{"formula": "Ni3(AsO4)2", "sg": "Cmce", "case": "(131) surface", "xc": "r2SCAN+U+rVV10", "surface energy γ [J/m^2]": 1.4}
{"formula": "HfNTi₃", "sg": "Pmn2₁, No. 31", "case": "(021) surface plane", "xc": "r2SCAN meta-GGA", "surface energy γ [J/m^2]": 2.2}
{"formula": "As₄BeSn₂Zn", "sg": "I4̄2m, No. 121", "case": "(114) surface plane", "xc": "r2SCAN+rVV10", "remark": "may be polar", "surface energy γ [J/m^2]": 0.9}
{"formula": "GeNb₄Ni", "sg": "I422, No. 97", "case": "(301) surface plane, nonmagnetic calculation", "xc": "r2SCAN meta-GGA", "surface energy γ [J/m^2]": 2.6}
{"formula": "Hf₆NiSn₂", "sg": "P6̄2m, No. 189", "case": "(101̄0) surface plane, nonmagnetic calculation", "xc": "r2SCAN meta-GGA", "surface energy γ [J/m^2]": 1.8}
{"formula": "Al₂Cu₃Pd₄", "sg": "I4/mmm, No. 139", "case": "(112) surface plane", "xc": "DFT (PBEsol)", "surface energy γ [J/m^2]": 1.7}
{"formula": "AsBr₂Na₅S₄", "sg": "Amm2, No. 38", "case": "(031) surface plane", "xc": "r2SCAN+rVV10", "remark": "perhaps lowered by a distortion", "surface energy γ [J/m^2]": 0.4}
{"formula": "RbY3S4", "sg": "R-3m", "case": "(0001) surface", "xc": "r2SCAN meta-GGA", "surface energy γ [J/m^2]": 0.5}